Simulation summary

compound & symmetry & theory & result \\
\hline
La$_2$Ru$_2$Sn & No. 15 & DFT-r2SCAN & cell volume per atom 23.8 Å^3/atom \\
Y$_2$RuZnC & No. 123 & DFT-r2SCAN & C11 225 GPa; C12 28.4 GPa; C13 46.6 GPa; C33 401 GPa; C44 48.5 GPa; C66 36.8 GPa \\